- decomposition of surface-bound HCOOH to surface-bound COOH and H on Mo(321) with 1.2 coadsorbed C6H6 per nm², slab cell with a surface area of 1.67 nm²: rev-vdW-DF2 (remark: this method missed its lab check on clean surfaces' barriers; any barrier to entering the layer is left out) Ea,app (from the gas-phase reactant) -1.52 eV
- dissociation of adsorbed CH3OH to adsorbed CH2OH and H on Ru(10-15) with 1.8 preadsorbed acetylacetonate ligands per nm², 1.69 nm² cell, acac: acetylacetonate: optB88-vdW//rev-vdW-DF2 (remark: the same calculation in rev-vdW-DF2 missed its lab check on clean surfaces' barriers; any barrier to entering the layer is left out) Ea,app (from the gas-phase reactant) -0.46 eV